(110)-oriented Heusler SnNi2Ti surface, 8.5 Å thick film
functional: N12
remark: doubtful: it includes the strain energy of another functional's geometry
surface energy σ: 1.8 J/m²

(110)-oriented Cu2Pt3Co surface in Pmm2, 4.3 Å thick film
functional: DFT-PBEsol
surface energy σ: 1.9 J/m²

LaPtGeSi in P21/m, (110) surface, 9.0 Å film
functional: DFT-r2SCAN
surface energy σ: 1.3 J/m²

(010)-oriented double perovskite NbScSr2O6 surface in P21/c, 11.4 Å thick film
functional: SevenNet-0 (machine-learned potential)
surface energy σ: 1.0 J/m²